- 4H-SiC [P63mc], S on C's site next to Si on C's site, 4H polytype, charge 0, C1 symmetry: RPBE at r2SCAN's lattice average distance between the defect Si atom and 4 neighboring Si atoms 2.150 angstrom